Co$_{2}$Rh intermetallic (space group #194); r2SCAN; magnetic moment per atom: 1.62 μB per atom
Zn$_{2}$OS (space group #122); r2SCAN+rVV10; magnetic moment per atom: 0.00 μB per atom
CaNi$_{4}$Si$_{4}$ (calcium nickel silicide) (space group #87); r2SCAN; magnetic moment per atom: 0.00 μB per atom
PtGe$_{3}$ (platinum germanide) (space group #64); r2SCAN; magnetic moment per atom: 0.00 μB per atom
HgBH$_{4}$ (space group #136); r2SCAN+rVV10; magnetic moment per atom: 0.00 μB per atom
Hf$_{3}$BC$_{2}$ (space group #63); r2SCAN; magnetic moment per atom: 0.00 μB per atom
LaBiSbO$_{6}$ (space group #14); r2SCAN+rVV10; magnetic moment per atom: 0.00 μB per atom
Zn$_{2}$MnVN$_{4}$ (zinc manganese vanadium nitride) (space group #121); r2SCAN (remark: the magnetic order is undecided); magnetic moment per atom: 0.00 μB per atom
Ge$_{3}$N$_{4}$ (space group #70); r2SCAN; magnetic moment per atom: 0.00 μB per atom
SrSnNbN3 (space group P21/c); r2SCAN+rVV10; magnetic moment per atom: 0.00 μB per atom
Gd$_{2}$NbO$_{5}$ (gadolinium niobium oxide) (space group #12); r2SCAN; magnetic moment per atom: 0.00 μB per atom
YFe$_{2}$B$_{2}$ (yttrium iron boride) (space group #139); r2SCAN (remark: the magnetic order is undecided); magnetic moment per atom: 0.59 μB per atom
MnNH (space group P4/nmm); r2SCAN+rVV10; magnetic moment per atom: 0.00 μB per atom
RbCeHgO3 (space group Pmmn); r2SCAN; magnetic moment per atom: 0.00 μB per atom
Gd$_{2}$InGe$_{2}$ (gadolinium indium germanide) (space group #127); r2SCAN; magnetic moment per atom: 0.00 μB per atom
In2WO6 (space group P321); r2SCAN+rVV10; magnetic moment per atom: 0.00 μB per atom
MgRu$_{3}$Sb$_{3}$ (magnesium ruthenium antimonide) (space group #6); r2SCAN+rVV10; magnetic moment per atom: 0.00 μB per atom
BaSnNbN3 (space group Pna21); r2SCAN+rVV10; magnetic moment per atom: 0.00 μB per atom
SrRu$_{2}$S$_{5}$ (strontium ruthenium sulfide) (space group #36); r2SCAN; magnetic moment per atom: 0.00 μB per atom
Ag$_{2}$HfO$_{3}$ (silver hafnium oxide) (space group #8); r2SCAN; magnetic moment per atom: 0.00 μB per atom
Gd2Ni2O5 (space group P-1); r2SCAN+U; magnetic moment per atom: 0.00 μB per atom
ZnHfMoO$_{6}$ (zinc hafnium molybdenum oxide) (space group #13); r2SCAN; magnetic moment per atom: 0.00 μB per atom
SrAgNbO$_{4}$ (strontium silver niobium oxide) (space group #63); r2SCAN; magnetic moment per atom: 0.00 μB per atom
Cr7Ge (space group Pmma); r2SCAN; magnetic moment per atom: 0.00 μB per atom
Ti$_{4}$MnAl$_{3}$ intermetallic (space group #123); PBEsol; magnetic moment per atom: 0.03 μB per atom
CsTe$_{3}$I (space group #13); r2SCAN; magnetic moment per atom: 0.00 μB per atom
Ge4As2S (space group R-3m); r2SCAN+rVV10; magnetic moment per atom: 0.00 μB per atom
C15 LaRu$_{2}$ (space group #227); r2SCAN (remark: the magnetic order is undecided); magnetic moment per atom: 0.11 μB per atom
Ni$_{2}$IrO$_{5}$ (nickel iridium oxide) (space group #12); r2SCAN+U; magnetic moment per atom: 0.00 μB per atom
Re6MnB3 (space group P63mc); r2SCAN; magnetic moment per atom: 0.00 μB per atom
MnScO$_{3}$ (manganese scandium oxide) (space group #9); r2SCAN; magnetic moment per atom: 0.00 μB per atom
CuCo$_{3}$O$_{4}$ (copper cobalt oxide) (space group #166); r2SCAN+U; magnetic moment per atom: 0.00 μB per atom